Computed values

Crystal & Space group & Case & Theory & Remark & Result \\
\hline
Ba$_2$CaH$_6$ & No. 225 & - & r²SCAN+D3(BJ) & - & calculated band gap E$_g$ 2.66 eV \\
Cu$_5$InP & No. 123 & - & PBEsol & - & intrinsic resistivity at 300 K 9.3 μΩ cm \\
MnFeGa & No. 107 & - & HSE12s & - & magnetic moment 2.35 μB per atom \\
Ti4AsInN2 & P-6m2 & using the Ti4AuInN2 cell parameters & r²SCAN+SOC & - & calculated band gap E$_g$ 0.00 eV \\
ZnGeO$_3$ & No. 38 & +3% strain along [010], no Poisson relaxation & r2SCAN & - & mean NN distance 1.817 angstrom; shortest center-to-vertex distance in the Zn coordination polyhedron 2.040 angstrom; distance from Zn to its farthest first-shell neighbor 2.131 angstrom \\
GaSeF & C2/m & - & r²SCAN+D3(BJ) & without LO-TO splitting & ω$_{max}$(Γ) 545 cm⁻¹ \\
Ga3NAs2 & P3m1 & at 1.5 GPa & PBEsol & - & average volume per atom 18.4 Å^3/atom \\
Cd$_4$Zn$_3$S$_6$Se & No. 160 & at 1 GPa & r2SCAN & - & average volume per atom 22.9 Å^3/atom \\